DFT results

[r²SCAN+SOC] rhombohedral MgY₃Zn₄ (space group R3̄m, no. 166), neutral Zn vacancy defect (Vac_Zn) (8-fold site), pure-element reservoirs, 32-atom supercell (remark: doubtful: it includes the strain energy of another functional's geometry): defect formation enthalpy ΔH_f = 1.24 eV
[DFT-r2SCAN] stannite Cu₂CdGeSe₄, Zn at the Cu position (Zn_Cu), substituted fraction x = 1/8: a = 5.804 angstrom, c lattice constant = 11.15 angstrom, avg. dopant–NN distance (4 neighbors) = 2.472 angstrom, change in average atomic volume = 1.719 %
[DFT-PBEsol] hexagonal ZrCr₆Ge₆ (space group P6/mmm, no. 191): DOS within ~0.4 eV of E_F = 0.841 states/eV per atom
[DFT-PBEsol] ScRhCoIn (space group F-43m), (110) surface, 6.6 Å film: vacuum work function = 4.24 eV
[rVV10] monoclinic NiNb₂S₄Se₂ (space group C2/m, no. 12): volume per atom = 20.4 Å³/atom
[DFT-HSE06] tetragonal LaYSbO₂ (space group I4mm, no. 107), (100) surface, slab thickness = 3.9 Å (remark: doubtful: it includes the strain energy of another functional's geometry): surface energy σ = 0.78 J m-2
[DFT-HSE06] rhombohedral SrAu₃ (space group R3̄m, no. 166), (112̄0) surface, slab thickness = 11.7 Å: calculated band-gap energy = 0.00 eV
[v2-sregTM] trigonal NiCu₂ (space group P3̄m1, no. 164), neutral interstitial B (Bᵢ), supercell of 27 atoms: DOS within ~0.4 eV of E_F = 0.594 states/eV per atom